Computed values

SrScNpO6 (P-31c), 237Np Mössbauer spectrum
functional: r2SCAN meta-GGA
isomer shift against NpAl2 (Np): -82 mm/s
quadrupole coupling (Np): 54.76 mm/s
field gradient Vzz (Np): 28.0 ×10²¹ V/m²
field gradient's asymmetry (Np): 0.00

PaNp2O6 (Immm), Np-237 Mossbauer data
functional: r2SCAN meta-GGA
isomer shift against NpAl2 (Np): 11 mm/s

CdFeNpO6 (P4_2nm), Np-237 Mossbauer data
functional: r2SCAN meta-GGA
isomer shift against NpAl2 (Np): -78 mm/s

La2CrNpS6 (P2_1/c), Np-237 Mossbauer data
functional: r2SCAN meta-GGA
isomer shift against NpAl2 (Np): 14 mm/s

Na2CaNpF8 (I-4m2), Np-237 Mossbauer data
functional: r2SCAN meta-GGA
isomer shift against NpAl2 (Np): -5 mm/s

NpSn3 (Pm-3m), 237Np Mössbauer spectrum
functional: r2SCAN meta-GGA
isomer shift against NpAl2 (Np): 22 mm/s

BaPdNpTe3 (P21/m), 237Np Mössbauer spectrum
functional: r²SCAN+rVV10
isomer shift against NpAl2 (Np): 23 mm/s

MgNpO4 (Cmmm), 237Np Mössbauer spectrum
functional: r2SCAN meta-GGA
isomer shift against NpAl2 (Np): -57 mm/s

Rb2MnNp2S6 (C2/m), Np-237 Mossbauer data
functional: r²SCAN+rVV10
isomer shift against NpAl2 (Np): -5 mm/s

Na2NpBr6 (P42/mnm), 237Np Mössbauer spectrum
functional: r2SCAN meta-GGA
isomer shift against NpAl2 (Np): -2 mm/s

Rb4CdNp3O12 (Im-3m), Np-237 Mossbauer data
functional: r2SCAN meta-GGA
isomer shift against NpAl2 (Np): -59 mm/s

MnNpBr5 (C2/c), Np-237 Mossbauer data
functional: r2SCAN meta-GGA
isomer shift against NpAl2 (Np): 30 mm/s

Sr2NpZrO6 (C2/m), Np-237 Mossbauer data
functional: r2SCAN meta-GGA
isomer shift against NpAl2 (Np): -11 mm/s

Tl3NpTi2Te6 (C2/m), Np-237 Mossbauer data
functional: r²SCAN+rVV10
isomer shift against NpAl2 (Np): 21 mm/s

LiPbNpCl6 (P-31c), Np-237 Mossbauer data
functional: r2SCAN meta-GGA
isomer shift against NpAl2 (Np): 29 mm/s

KNpO2(CO3) (P6_3/mmc), Np-237 Mossbauer data
functional: r2SCAN meta-GGA
isomer shift against NpAl2 (Np): -17 mm/s

RbK2NpO5 (Immm), Np-237 Mossbauer data
functional: r2SCAN meta-GGA
isomer shift against NpAl2 (Np): -82 mm/s
quadrupole coupling (Np): -95.67 mm/s
field gradient Vzz (Np): -48.9 ×10²¹ V/m²
field gradient's asymmetry (Np): 0.02

Ac2NpN2Te2 (C2/m), Np-237 Mossbauer data
functional: r²SCAN+rVV10
isomer shift against NpAl2 (Np): 0.00 mm/s

Cs2PbNpS4 (P2/m), Np-237 Mossbauer data
functional: r²SCAN+rVV10
isomer shift against NpAl2 (Np): -2 mm/s

Na3NpV2S6 (C2/m), 237Np Mössbauer spectrum
functional: r2SCAN meta-GGA
isomer shift against NpAl2 (Np): -2 mm/s

K3NpF6 (P21/c), 237Np Mössbauer spectrum
functional: r2SCAN meta-GGA
isomer shift against NpAl2 (Np): 35 mm/s

TlPb2NpCl8 (P2/m), 237Np Mössbauer spectrum
functional: r2SCAN meta-GGA
isomer shift against NpAl2 (Np): 30 mm/s

Na4Ce3NpS8 (R-3m), Np-237 Mossbauer data
functional: r2SCAN meta-GGA
isomer shift against NpAl2 (Np): 22 mm/s

Na2Sc2NpS6 (C2/m), Np-237 Mossbauer data
functional: r2SCAN meta-GGA
isomer shift against NpAl2 (Np): -5 mm/s

RbTlNpF6 (P-31c), 237Np Mössbauer spectrum
functional: r2SCAN meta-GGA
isomer shift against NpAl2 (Np): -6 mm/s

Np2O3Cl4 (P-1), 237Np Mössbauer spectrum
functional: r²SCAN+rVV10
isomer shift against NpAl2 (Np): -30 mm/s

KNpN2 (C2/m), Np-237 Mossbauer data
functional: r2SCAN meta-GGA
isomer shift against NpAl2 (Np): -20 mm/s

K3Ce2NpSe6 (C2/m), Np-237 Mossbauer data
functional: r²SCAN+rVV10
isomer shift against NpAl2 (Np): 23 mm/s

K4YNp3S8 (R-3m), 237Np Mössbauer spectrum
functional: r²SCAN+rVV10
isomer shift against NpAl2 (Np): 22 mm/s

SrNp2F11 (Ibam), Np-237 Mossbauer data
functional: r2SCAN meta-GGA
isomer shift against NpAl2 (Np): -23 mm/s

TlPbNpCl6 (P-31c), Np-237 Mossbauer data
functional: r2SCAN meta-GGA
isomer shift against NpAl2 (Np): 28 mm/s

ScNpO4 (Cmmm), Np-237 Mossbauer data
functional: r2SCAN meta-GGA
isomer shift against NpAl2 (Np): -36 mm/s